Computed values

At the CCSD(T)//ωB97X-D3(BJ) level, the gas-phase dissociative electron attachment e⁻ + GeH3(iBu) → GeH3 + iBu⁻ (remark: not checked against measurements) shows a 0 K thermochemical threshold energy of 3.14 eV.
At the r²SCAN level, Zn-doped Cu Σ5 (310)[001] symmetric tilt grain boundary (fcc) (replacing copper 2.1 Å from the grain-boundary plane, one solute atom for every 0.81 nm²) (remark: this method missed its lab check) shows a segregation energy ΔE_seg from a bulk Cu substitutional site (negative if bound) of -0.04 eV.
According to HSE06 on r2SCAN geometries, Ir_i in a-SiCN:H ([H] = 39 at.%) (for q = 0, averaged over cells with only the lowest-energy site of each counted) (remark: not checked against measurements; the glass is a bond-switching model) has an E_sol (ref. free Ir atom) of -4.69 eV.
At the r²SCAN level, lithium- and silicon-codoped wurtzite AlN, with 2.08% and 4.17% of cation sites occupied, respectively (zero stress, one Al₄₅Si₂LiN₄₈ special quasirandom structure (SQS)) (remark: the same calculation in r2SCAN+rVV10 missed its lab check) shows a thickness-mode electromechanical coupling coefficient kt² of 6.6 %.
At the RPBE//rev-vdW-DF2 level, HCHO adsorbed on Si-terminated ZrSi2(021) (axes c < a < b) (remark: the same calculation in rev-vdW-DF2 missed its lab check) shows an adsorption energy ΔE_ads (exothermic negative) of -1.25 eV and an E_f [CH₄(g)/H₂O(g)/H₂(g) reference] of 1.12 eV.
According to HSE06 ΔSCF on r2SCAN geometries, an In atom (with a share of the trapped electrons; neighbours O at 2.05, 2.10 and 2.23 Å; nearest metal In at 2.82 Å; 4.08 Å from the defect) at an O vacancy holding one H (charge -1; as H on metal; the missing O was bonded to 3 In and 1 Zn; nearest metals Zn at 1.7 Å, In at 2.1 Å, In at 2.4 Å, In at 2.5 Å and In at 3.5 Å) in amorphous indium gallium zinc oxide with an atomic ratio of In:Ga:Zn = 3:1:2 (remark: not checked against measurements; a learned potential made the glass; it may ionize in a larger cell; metals trap two of the electrons, and in HSE06 such forms are almost never as stable as charge +1; without the cell's charged background, about 0.2 eV higher per unit of positive charge) has an In 3d core-level shift (CLS) from the mean In binding energy in the pristine film of -0.61 eV.
According to ωB97M-V/SMD//B3LYP-D4, the aqueous cleavage of the Si-O bond of Si(OSi(OH)3)(OH)2-OSi(OH)3 (a cluster model of SiO2) by HF2⁻ (3 further explicit waters, etchant at 1 mol/L, associative path) (remark: this method missed its lab check) has an electronic energy of the entrance-channel complex relative to the separated-reactant asymptote of -85.9 kJ mol⁻¹, an electronic energy of the first transition state (Si–F bond formation with hydrogen transfer) with respect to the isolated reactants of -54.6 kJ mol⁻¹, an electronic energy change from the separated reactants to the first intermediate (adduct) of -73.6 kJ mol⁻¹, an electronic energy of TS2 (H transfer) relative to the separated reactants of -55.6 kJ mol⁻¹, an Eel(INT2, adduct) − Eel(separated reactants) of -56.8 kJ mol⁻¹ and a ΔE(TS3, Si–O cleavage) relative to isolated reactants of -53.6 kJ mol⁻¹.
According to ωB97X-D3(BJ), gaseous AgO (name: silver monoxide) has a stockholder (Hirshfeld) charge on Ag of 0.40 e, a stockholder (Hirshfeld) charge on O of -0.40 e, a Hirshfeld atomic spin population of silver of -0.01 and a Hirshfeld atomic spin population of oxygen of 1.01.
According to HISS, O vacancy with added S near the amorphous SiO₂/amorphous InGaZnO₄ interface (model 2) (depth in a-InGaZnO₄ = 0.5 Å, relative to interface 2) (remark: one site in one model; the defect moves or rebonds away from this site; a lower structure may be missing; not checked against measurements) has an energy gain on capture of a free S atom (positive if bound), Fermi level at the a-InGaZnO₄ valence band maximum of -1.89 eV, a sulfur binding energy (positive when bound, relative to the free atom) for a midgap Fermi level in amorphous InGaZnO₄ of 0.61 eV and a binding energy of S relative to a free S atom (positive if bound), Fermi level at the CBM of amorphous InGaZnO₄ of 4.16 eV.
According to DFT-LDA, wurtzite Al0.75Sc0.25N with Y on 16.7% of the cation sites ((0001) film at +2% biaxial strain, one quasi-random Al28Sc12Y8N48 cell, uniform polarization reversal through the layered hexagonal structure) (remark: not checked against measurements) has a polarisation switching barrier of 95.1 meV per formula unit and an energy of the switched state referenced to the as-built state, dopants staying on the same sites of 2.0 meV per formula unit.
According to r2SCAN+rVV10//rev-vdW-DF2, the reaction (Cp)* → CHCHCHCHCH* on Si-terminated NiSi2(111) (remark: not checked against measurements) has a ΔE of reaction with adsorbates at infinite separation of 0.29 eV.
At the B2GP-PLYP-D3(BJ)//ωB97X-D3(BJ) level, the gas-phase dissociative electron attachment e⁻ + GaMe2(OH) → GaMe2 + OH⁻ (remark: not checked against measurements) shows a 0 K thermochemical threshold energy of 2.95 eV.
At the GGA-PBEsol level, AlN (wurtzite), Ga content 16.7% of cation sites (zero stress, single Al₄₀Ga₈N₄₈ SQS, homogeneous polarization switching via the nonpolar h-BN-like phase) (remark: the same calculation in r2SCAN+rVV10 missed its lab check; real films switch at far lower fields) shows an intrinsic switching field from the maximum slope of the energy path, forward of 32.4 MV/cm and an intrinsic coercive field from the maximum slope of the switching path, backward of 32.4 MV/cm.
According to r2SCAN+rVV10, the band of the Hf-Cl stretch of Cl bonded to Hf (mixed with the skeletal bend at Hf bonded to three Cl and three O; skeletal bend at Hf bonded to Cl and six O; one mode per cell) at the reacting site after the step O-H* + HfCl4 → O-HfCl3* + HCl on hydroxylated monoclinic HfO2(-111), with 2.3 terminal OH and 2.3 bridging OH per nm² (1.3 nm² cell) (remark: the product may have lower forms; less sure, as it couples to atoms that were held) has a relative weight of the specified vibration in the band of 46 %.
According to rev-vdW-DF2, an adlayer of atomic H on N/Ti-terminated TiN(100) (1.07 nm² cell) (remark: at best metastable in rev-vdW-DF2) has a work function at a coverage of 13.0 per nm² of 5.63 eV, a mean Bader charge per adsorbate at 13.0 per nm² of -0.07 e, a work function at a coverage of 20.5 per nm² of 5.47 eV, a mean Bader charge per adsorbate at 20.5 per nm² of 0.02 e, a work function at a coverage of 22.4 per nm² of 6.00 eV and a mean Bader charge per adsorbate at 22.4 per nm² of 0.00 e.
According to transition-state theory on r2SCAN+rVV10, the reaction [C5H6O2]H* + Ta(NMe2)5 → [C5H6O2]Ta(NMe2)4* + HNMe2 (Ta(NMe2)5 = pentakis(dimethylamido)tantalum) at a full inhibitor layer of acetylacetone (enol) (bound by Hacac → C5H7O2* + ½ H2; 2.5 per nm²), less one molecule per cell, on bare ruthenium(0001) (supercell area 1.57 nm², p_gas = 10 Pa) (remark: not checked against measurements; with estimated vibrations) has a log10 of the site-normalized net reaction rate in s⁻¹ at 150 °C, with competing channels neglected of 1.7, a log10 of the site-normalized net reaction rate in s⁻¹ at 250 °C, with competing channels neglected of 0.1 and a log10 of the site-normalized net reaction rate in s⁻¹ at 350 °C, with competing channels neglected of -1.0.